Computed values

We ran HSE on Ba1 Ge7 Lu6 O24 (P2_1/m, monoclinic) and found that its calculated min. direct gap is 5.54 eV and its calculated SOC-corrected band gap is 5.44 eV.
When Rb2Tm2PuS6 (rubidium thulium plutonium sulfide) (C2/m, monoclinic) is calculated with r2SCAN+rVV10, the spacing between the uppermost valence band and the next one of like spin is 0.27 eV.
When intermetallic Y3Ni2CuAl3 (P-62m, hexagonal) is calculated with r²SCAN, the elastic modulus c11 is 141 GPa, the elastic modulus c12 is 58.9 GPa, the elastic modulus c13 is 83.0 GPa, the elastic modulus c33 is 130 GPa and the elastic modulus c44 is 64.1 GPa.
We ran r²SCAN on Rb2PbBe2F8 (rubidium lead beryllium fluoride) (R-3m, rhombohedral) and found that its main component Vzz of the EFG tensor at Rb is -3.39 ×10²¹ V/m², its asymmetry parameter of the electric field gradient at Rb is 0.00, its Rb NQCC (absolute value) is 10.9 MHz, its highest ν_NQR(Rb) is 5.47 MHz, its main component Vzz of the EFG tensor at Pb is -15.9 ×10²¹ V/m² and its asymmetry parameter of the electric field gradient at Pb is 0.00.